DFT results

an O vacancy near the interface of amorphous SiO2 on amorphous InGaZnO4, 6.4 Å into the amorphous InGaZnO4 from interface 1 / TASK (remark: one site in one model; shallow levels aren't counted; a nearby site is lower; a lower state of another sort isn't counted; a lower structure may be missing) / stable charge state at the VBM of amorphous InGaZnO4 2 e / stable defect charge for the Fermi level at the bottom of the conduction band of amorphous InGaZnO4 0.00 e